First-principles data

Ta3TiC4 [Pm-3m] by DFT (r2SCAN) => ΔHf -0.8 eV/atom